DFT results

ZrMn2O6 (P-31m) / PBEsol+U (remark: not the ground state) / net magnetic moment μ 0.67 μB/atom
Zr2Al (Amm2) / DFT-PBEsol / volume 20.5 Å3/atom